First-principles data

At the r²SCAN level, the (100) face of Co<sub>6</sub>Pd [I4/mmm] (5.1 Å slab) (remark: doubtful: the cells may differ in a second way, such as a distortion that only some of them made, so their differences needn't come from the stated change) shows a mean distance to the nearest neighbour of 2.348 Å, a distance between the film's outermost nuclei of 5.050 Å and a shortest distance between two atoms of 2.279 Å.
At the r2SCAN+rVV10 level, Ir substituting for Ti in LiNbO3-type ZnTiO3 [R3c] (1 in 8) (remark: doubtful: differences from other cells or methods may come from unequal k-meshes, smearings or other settings) shows a largest spin moment on one atom of 0.539 μB.